We ran PBEsol on HfTaNbC3 [No. 107] and found that its bulk modulus B is 304 GPa. When BaLi4As2 [No. 166] is calculated with PET-OMat-S (machine-learned potential), the bulk modulus B is 34 GPa. We ran PBEsol on V2Ir3Si [No. 123] and found that its bulk modulus B is 293 GPa. When AgNiP [F-43m] is calculated with PBEsol, the bulk modulus B is 141 GPa. When ZrTaV4 [No. 216] is calculated with PET-OMat-S (machine-learned potential), the bulk modulus B is 145 GPa. When ordered Ti3Al0.5Ga0.5C [No. 225] is calculated with LDA, the bulk modulus B is 175 GPa. When K2AlH5 [No. 123] is calculated with PBEsol, the bulk modulus B is 22 GPa. When CaAg2SiS3Se [No. 1] is calculated with PBEsol, the bulk modulus B is 46 GPa. When LaGa2Ge2 [No. 164] is calculated with MACE-MPA-0 (machine-learned potential), the bulk modulus B is 57 GPa. We ran HSE06 on SrGeF6 [No. 148] and found that its bulk modulus B is 6 GPa. We ran PET-OMAD-S (machine-learned potential) on ordered Ge0.25Si0.75 [No. 10] and found that its bulk modulus B is 82 GPa. When ordered Zn0.25Cd0.5Hg0.25S0.75Se0.25 [No. 6] is calculated with PBEsol, the bulk modulus B is 61 GPa.